{"formula": "InGaZnO4 (amorphous)", "case": "O atom (bonded to 1 In, 1 Ga and 1 Zn; 3.12 Å from the defect) at an O vacancy (charge +2; the missing O was bonded to 3 In and 1 Ga; nearest metals In at 2.1 Å, Ga at 2.3 Å, In at 2.5 Å, In at 3.0 Å and Ga at 3.3 Å)", "xc": "LAK on r²SCAN geometries", "remark": "such values missed their lab check; a learned potential made the glass; includes a lasting rearrangement of the glass", "¹⁷O C_Q [MHz]": 4.95}